First-principles data

1. rutile stannic oxide (P4₂/mnm), Zn–vacancy complex (Zn_Sn–v_O), charge +1, spin 1/2, about Cs symmetry, nucleus: Sn with 5 O at 1.95 to 2.04 Å, 3.93 Å from the atom with the most spin: DD-PBE0 on HSE06 geometries (remark: the isotropic part lacks core polarization) isotropic ¹¹⁹Sn hyperfine coupling a 10.6 MHz, axial ¹¹⁹Sn hyperfine coupling b (A∥ = a + 2b) -0.29 MHz